DFT results

formula, system, functional, remark, molecular adsorption energy (negative if bound) [eV]
α-cristobalite SiO2(101) with a surface Si-H density of 4.9 nm⁻², "MoCl5 adsorbed, 1.63 nm² cell", optB88-vdW//r2SCAN+rVV10, not checked against measurements, -0.60
"Ru (0001), bare", "bis(cyclopentadienyl)ruthenium adsorbed, 1.01 nm² cell", optB88-vdW//r2SCAN+rVV10, not checked against measurements; crowded by its periodic images; the adsorbed molecule has a nearly broken bond, -2.21
"NH2/NH-terminated amorphous Si3N4 (4.3 NH2/nm², 4.3 NH/nm²)", "bis(ethylcyclopentadienyl)ruthenium adsorbed on a full inhibitor layer of benzotriazole (bound by benzotriazole + NH2* → C6H4N3* + NH3; 3.4 per nm²), 1.16 nm² cell", HSE06-D3(BJ)//r2SCAN+rVV10, not checked against measurements; one patch of a glass that a learned potential made; the slab has a lower form, -0.74